DFT results

1. Li2Zr2TaN5 (C2): r²SCAN total magnetic moment per atom 0.0 μB/atom